Calculated properties

the gas-phase addition pathway from OsO4 + SiH4 to OsH(O)3(SiH3O) was studied in ωB97X-D3(BJ), where its Δ‡S at 298 K and 1 bar (singlet PES, referenced to separated reactants) equals -125.8 J/(mol K) and its zero-point energy of the singlet transition state relative to the separated reactants equals 7.8 kJ mol⁻¹.